Within TASK on r²SCAN+rVV10 geometries, 2H-WS2 (P63/mmc) with Ru on 4.17% of the W sites (7.7×10²⁰ cm⁻³) (bulk layered crystal, periodic array of neutral dopants, at the undoped r2SCAN+rVV10 lattice, site symmetry mm2, no spin-orbit coupling) (remark: not checked against measurements; another form is close in energy, and other methods may prefer it) is found to have a fourth-lowest split CBM level, shift on doping of 0.037 eV, a spectral weight, fourth-lowest split CBM level of 21 %, a shift on doping of the fifth-lowest level into which the conduction band edge splits of 0.234 eV and a spectral weight of the fifth-lowest level into which the conduction band edge splits of 12 %.
Within LAK on r²SCAN geometries, 4H-SiC:Cd (P63mc, [Cd] = 3.0×10²¹ cm⁻³, 6.25% of C sites) (r2SCAN cell dimensions of the dopant-free crystal, periodic neutral dopants, h site 4-fold coordinated by Si, local point group 3m, spin-orbit effects excluded) (remark: not checked against measurements; the structure may be peculiar to so small a cell; another form is close in energy, and other methods may prefer it; the conduction band edge is ill-defined) is found to have a fourth-lowest split CBM level, shift on doping of 0.427 eV and a spectral weight, fourth-lowest split CBM level of 18 %.
Within r²SCAN on r²SCAN+rVV10 geometries, 2H-phase MoS₂ (P63/mmc) with 4.17% Sn-for-Mo substitution (dopant concentration 7.7×10²⁰ cm⁻³) (layered bulk, q = 0 dopants in a periodic supercell, cell fixed at the host r2SCAN+rVV10 lattice, dopant site mm2, spin-orbit coupling not included) (remark: not checked against measurements; another form is close in energy, and other methods may prefer it; its carriers are neither clearly free nor bound) is found to have a shift on doping of the fourth-lowest level into which the conduction band edge splits (majority spin) of -0.036 eV, a spectral weight of the fourth-lowest level into which the conduction band edge splits (majority spin) of 17 %, a shift on doping of the fifth-lowest level into which the conduction band edge splits (majority spin) of 0.025 eV, a spectral weight of the fifth-lowest level into which the conduction band edge splits (majority spin) of 10 %, a shift on doping of the sixth-lowest level into which the conduction band edge splits (majority spin) of 0.137 eV and a spectral weight of the sixth-lowest level into which the conduction band edge splits (majority spin) of 21 %.